Computed values

clean α-Al2O3(0001), surface Al atom (bonded to 3 O, and to Cl of the adsorbate; 0.7 Å above the adsorbate-free surface's top heavy atom) beside intact adsorbed WOCl4, coverage 0.73 per nm²
functional: PBEsol ΔSCF on r²SCAN+rVV10 geometries
remark: its lab check passed, but had no case like this; partly dissociated, with a bond stretched by over 18%; at best metastable, as a reacted form is lower; a bond of the surface opens
core-level Al 2p3/2 binding-energy shift (relative to the substrate's own line): 0.66 eV

hydroxylated (010) surface of β-Ga2O3 with OH densities of 5.8 nm⁻² (terminal) and 5.8 nm⁻² (bridging), Al atom (in C4H10AlO; bonded to O and C, and to 3 O of the surface) of the adsorbed product of the step O-H* + AlMe2(OiPr) → O-AlMe(OiPr)* + CH4, coverage 0.73 per nm²
functional: PBEsol ΔSCF on r²SCAN+rVV10 geometries
remark: not checked against measurements; the product may have lower forms
core-level Al 2p3/2 binding-energy shift (relative to Al bonded to O and 2 C in gaseous AlMe2(OiPr)): -0.65 eV